DFT results

Q: What does r2SCAN, calibrated give for Pd3Sn4 [C2/m] (element: Sn)?
A: The ¹¹⁹Sn isomer shift is 2.07 mm/s.

Q: What does r2SCAN+rVV10, calibrated give for Sn2AgNi [P-3m1] (element: Sn)?
A: The ¹¹⁹Sn isomer shift is 1.96 mm/s.

Task: estimate the r2SCAN+rVV10, calibrated result for SnAgEr [P63mc] (element: Sn).
Answer: ¹¹⁹Sn isomer shift 1.66 mm/s

Task: estimate the r2SCAN+rVV10, calibrated result for Zn2SnSiAs4 [I-4] (element: Sn).
Answer: ¹¹⁹Sn isomer shift 1.80 mm/s